* a-SiO2–B2O3–ZnO (89.1 mol% SiO2, 3.6 mol% B2O3, 7.3 mol% ZnO): r²SCAN+rVV10 (remark: a learned potential made the glass; the cells have voids) harmonic specific heat at 100 K 0.264 J g⁻¹ K⁻¹, harmonic specific heat at 150 K 0.406 J g⁻¹ K⁻¹, harmonic specific heat at 200 K 0.526 J g⁻¹ K⁻¹, harmonic specific heat at 250 K 0.628 J g⁻¹ K⁻¹, harmonic specific heat at 300 K 0.715 J g⁻¹ K⁻¹, harmonic specific heat at 400 K 0.848 J g⁻¹ K⁻¹
* a-Al2O3–SiO2–SrO (40.8 mol% Al2O3, 31 mol% SiO2, 28.2 mol% SrO): r²SCAN+rVV10 (remark: a learned potential made the glass) harmonic specific heat at 500 K 0.820 J g⁻¹ K⁻¹, harmonic specific heat at 600 K 0.863 J g⁻¹ K⁻¹